formula & symmetry & case & functional & remark & result \\
\hline
α-aluminum(III) oxide & - & $\mathrm{La_{Al}}$-$\mathrm{Mg_{Al}}$ complex, charge -1, atom: Al with 6 O at 1.79 to 1.99 Å, 2.8 Å from the defect & PBEsol ΔSCF on r²SCAN geometries & such values missed their lab check, which had only other elements & ΔE$_{B}$(Al 2p) relative to the perfect crystal -0.58 eV \\
bare molybdenum (110) substrate & - & band of the skeletal bend at O bonded to Al, C and two Mo (mixed with the rock of CH3 bonded to C; one mode per cell) at the reacting site after the step AlMe2(OiPr) → AlMe(OiPr)* + Me*, computational cell 1.1 nm² in area & rev-vdW-DF2 & such values missed their lab check in r2SCAN+rVV10; the product may have lower forms & harmonic frequency 527 cm-1 \\
wurtzite aluminium nitride & - & $\mathrm{Y_{Al}}$-$\mathrm{Zr_{Al}}$ complex, charge -1, spin 1, about Cs symmetry, nucleus: Al with 4 N at 1.83 to 1.90 Å, 3.2 Å from the atom with the most spin, mean of 2 alike & DFT-HSE06 & sensitive to the k-mesh & net spin within the atom's Voronoi cell 0.014 electrons; local s-channel spin population (PAW-sphere projection) 0.003 electrons; p-projected spin magnetization within the atom's PAW sphere 0.004 electrons; atomic d spin population ρ$_{d}$ (PAW sphere) 0.001 electrons \\
bare Si(100)-p(2×2) with buckled dimers & - & reaction Si(OEt)4 → Si(OEt)3* + OEt* (dissociative adsorption), simulation box cross-sectional area: 1.18 nm2 & rev-vdW-DF2//r²SCAN+rVV10 & not checked against measurements & binding energy of the reactant to the surface (negative if bound) -1.58 eV; ΔE$_{rxn}$ (separated reactants → product) -2.54 eV; ΔE from the isolated reactants to the product at the lowest-energy site found -2.67 eV \\
nickel disilicide & - & close-packed B-type step (triangular microfacet) on the (111) surface, CaF2-type, no reconstruction, step one layer high & RPBE on rescaled PBEsol geometries & not checked against measurements; not converged with the slab's thickness or the k-mesh; not resolved from the numerical error & A in the step energy per length β(w) = β$_{0}$ + A/w² (w = terrace width) 36 meV Å \\
C-site vacancy in the interface region of SiO$_{2}$ on a 4H-SiC(1-100) substrate & - & in 4H-SiC, 2.0 Å from interface 1, site coordinated by 4 Si & DFT-r2SCAN & one site in one model; the same calculation in HSE06 missed its lab check & 0/-2 trap level above the valence band edge of 4H-SiC 2.48 eV \\
Ga-Zn-O in the amorphous phase (Ga:Zn at. ratio 5:1) & - & Ga atom (bonded to 4 O and 1 H; to 4 O without the defect; 2.05 Å from the defect) at interstitial H (charge -1; as H on metal; nearest metals Ga at 1.6 Å, Ga at 2.1 Å, Ga at 2.5 Å, Ga at 3.0 Å and Ga at 3.7 Å) & LAK on r²SCAN geometries & such values missed their lab check; a learned potential made the glass; usually not the lowest form at this charge; includes a lasting rearrangement of the glass; the sign means little, as η is near 1 & NQCC C_Q for Ga-71 13.5 MHz \\
adsorbate-free Au(111) surface & - & ordered monolayer of the phosphonic acid C11H25O3P (R-PO(OH)2 → RPO3H* + ½ H2, R = undecyl), coverage 4.58 molecules nm⁻², 1 per surface cell & rev-vdW-DF2 & this kind of calculation missed its lab check; without the herringbone reconstruction & ML thickness (top atom of uncoated substrate to top atom of film, leaving out H) 14.6 Å \\
Ga-Zn-O in the amorphous phase (Ga:Zn at. ratio 1:2) & - & Zn atom (with a share of the trapped electrons; neighbours O at 1.88 and 2.01 Å; nearest metal Ga at 2.34 Å; 1.53 Å from the defect) at an O vacancy (charge 0; the missing O was bonded to 2 Ga and 1 Zn; nearest metals Zn at 1.5 Å, Ga at 1.9 Å, Ga at 2.4 Å, Ga at 2.9 Å and Zn at 3.2 Å) & LAK ΔSCF on r²SCAN geometries & not checked against measurements; a learned potential made the glass; includes a lasting rearrangement of the glass & XPS chemical shift ΔE$_{b}$ of the Zn 2p level relative to its mean in the defect-free film 0.18 eV \\
the reaction 2 Co(acac)2(g) + 7 Si2Cl6(g) → Co2Si(s) + 13 SiCl2(g) + 6 C2H2(g) + 8 CO(g) + 16 HCl(g) & - & acac: acetylacetonate & optB88-vdW//rev-vdW-DF2 & this method missed its lab check, putting depositions too far uphill & ΔE$_{elec}$ of reaction 55.53 eV; reaction free energy at 200 °C with each gas at 1 bar 26.37 eV; reaction free energy at 300 °C with each gas at 1 bar 21.05 eV; reaction free energy at 400 °C with each gas at 1 bar 15.76 eV \\
amorphous In$_{2}$O$_{3}$ (a-In$_{2}$O$_{3}$) & - & O atom (bonded to 4 In at 2.15 to 2.42 Å), no defects, quench #6 & HSE06 on r²SCAN geometries & such values missed their lab check; a learned potential made the glass & ¹⁷O quadrupolar coupling constant C_Q 4.44 MHz \\
diamond-cubic germanium & Fd-3m & $\mathrm{N_{Ge}}$-$\mathrm{Vac_{Ge}}$ complex, at the measured lattice, charge -2, spin 1/2, about Cs symmetry, nucleus: Ge with 4 Ge at 2.45 to 2.47 Å, 4.32 Å from the atom with the most spin, mean of 2 alike & DFT-HSE06 & probably depends on the cell's size; sensitive to the k-mesh & net spin within the atom's Voronoi cell 0.016 electrons; local s-channel spin population (PAW-sphere projection) 0.002 electrons; p-projected spin magnetization within the atom's PAW sphere 0.009 electrons \\